DFT results

| Crystal | System | Theory | Remark | Result |
|---|---|---|---|---|
| bare tetragonal SrTiO3(001), SrO-ended | ordered monolayer of the phosphonic acid C8H19O3P (R-PO(OH)2 → RPO3H* + H*, R = octyl, H* on a surface anion) | BEEF-vdW on rev-vdW-DF2 geometries | this kind of calculation missed its lab check; at one density or more, protons moved, so the layer isn't quite the equation's product; at one density or more, includes a rearrangement of the surface | SAM packing density with the lowest energy per adsorbate (2.2 vs 3.3 vs 4.95) 2.20 molecules/nm² |
| bare β-Ga2O3(010) | ordered monolayer of the phosphonic acid C18H39O3P (R-PO(OH)2 → RPO3H* + H*, R = octadecyl, H* on a surface anion) | rev-vdW-DF2 | this kind of calculation missed its lab check; at one density or more, protons moved, so the layer isn't quite the equation's product; at one density or more, includes a rearrangement of the surface | SAM packing density with the lowest energy per adsorbate (1.46 vs 2.91 vs 4.37) 1.46 molecules/nm² |
| bare RuAl(110) surface | ordered monolayer of the phosphonic acid C2H7O3P (R-PO(OH)2 → RPO3H* + ½ H2, R = ethyl) | rev-vdW-DF2 | this kind of calculation missed its lab check; r2SCAN+rVV10's magnetism here may be an artefact | surface coverage giving the lowest energy per molecule, out of 3.19 and 3.99 3.99 molecules/nm² |
| bare AlN(10-10) | ordered monolayer of the thiol C4H10S (R-SH → RS* + H*, R = butyl, H* on a surface anion) | r2SCAN+rVV10 on rev-vdW-DF2 geometries | this kind of calculation missed its lab check | SAM packing density with the lowest energy per adsorbate (2.59 vs 3.24 vs 4.32) 3.24 molecules/nm² |
| bare NiAl(110) surface | ordered monolayer of the thiol C12H23F3S (R-SH → RS* + ½ H2, R = 12,12,12-trifluorododecyl) | r2SCAN+rVV10 on rev-vdW-DF2 geometries | this kind of calculation missed its lab check | SAM packing density with the lowest energy per adsorbate (2.89 vs 3.46 vs 4.33) 2.89 molecules/nm² |
| clean rutile TiO2(110) | ordered monolayer of the thiol C12H10S (R-SH → RS* + H*, R = biphenyl-4-yl, H* on a surface anion) | r2SCAN+rVV10 on rev-vdW-DF2 geometries | this kind of calculation missed its lab check; sensitive to the slab's thickness; at one density or more, not every molecule is bonded to the surface; at one density or more, protons moved, so the layer isn't quite the equation's product | SAM packing density with the lowest energy per adsorbate (2.61 vs 3.49 vs 5.23) 2.61 molecules/nm² |
| bare Ta(110) surface | ordered monolayer of the phosphonic acid C6H7O3P (R-PO(OH)2 → RPO3* + H2, R = phenyl) | BEEF-vdW on rev-vdW-DF2 geometries | this kind of calculation missed its lab check | SAM packing density with the lowest energy per adsorbate (3.72 vs 4.35 vs 5.21) 3.72 molecules/nm² |
| bare Rh(111) surface | ordered monolayer of the sulfonic acid C6H6O3S (R-SO3H → RSO3* + ½ H2, R = phenyl) | optB88-vdW on rev-vdW-DF2 geometries | this kind of calculation missed its lab check | SAM packing density with the lowest energy per adsorbate (3.22 vs 4.02 vs 4.6) 4.02 molecules/nm² |
| bare Pt(111) | ordered monolayer of the phosphonic acid C11H23O3P (R-PO(OH)2 → RPO3H* + ½ H2, R = undec-10-enyl) | BEEF-vdW on rev-vdW-DF2 geometries | this kind of calculation missed its lab check; at one density or more, includes a rearrangement of the surface | SAM packing density with the lowest energy per adsorbate (3.75 vs 4.28 vs 5) 3.75 molecules/nm² |
| bare Pd(111) | ordered monolayer of the phosphonic acid C6H7O3P (R-PO(OH)2 → RPO3H* + ½ H2, R = phenyl) | r2SCAN+rVV10 on rev-vdW-DF2 geometries | this kind of calculation missed its lab check; r2SCAN+rVV10's magnetism here may be an artefact; at one density or more, without spin, though the layer may be magnetic | SAM packing density with the lowest energy per adsorbate (3.81 vs 4.36 vs 5.09) 3.81 molecules/nm² |
| bare Ti(0001) surface | ordered monolayer of the amine C10H6F17N (R-NH2 → RNH2*, R = 1H,1H,2H,2H-perfluorodecyl) | rev-vdW-DF2 | this kind of calculation missed its lab check; r2SCAN+rVV10's magnetism here may be an artefact; at one density or more, without spin, though the layer may be magnetic | SAM packing density with the lowest energy per adsorbate (2.25 vs 2.69 vs 3.37) 2.69 molecules/nm² |
| bare Mo2N(001) in its β phase | ordered monolayer of the carboxylic acid C19H38O2 (R-COOH → RCOO* + ½ H2, R = octadecyl) | rev-vdW-DF2 | this kind of calculation missed its lab check; r2SCAN+rVV10's magnetism here may be an artefact | surface coverage giving the lowest energy per molecule, out of 3.69 and 5.54 5.54 molecules/nm² |